Simulation summary

crystal & case & functional & remark & θ$_{sat}$, until sites run out or further molecules gain over 0.5 eV less than the first [molecules per nm²] \\
\hline
methylated amorphous SiO$_2$ as a model for SiOCH, with 2.8 Si–CH$_3$ nm⁻² and 1.4 OH nm⁻² & inhibitor layer of tris(dimethylamino)(methyl)silane (bound by SiMe(NMe2)3 + H* → SiC5H15N2* + C2H7N), 1.45 nm² cell & optB88-vdW//r2SCAN+rVV10 & r2SCAN+rVV10 missed its lab check on layers' densities and losses; another form might fill its gaps; one patch of a glass that a learned potential made; the slab may have a lower form & 0.7 \\